{"formula": "Al₈C₃N₄", "sg": "R3̄m, no. 166", "case": "neutral vacant N site (Va_N)", "xc": "r2SCAN", "change in total cell magnetization due to one vacancy [Bohr magnetons]": 0.00}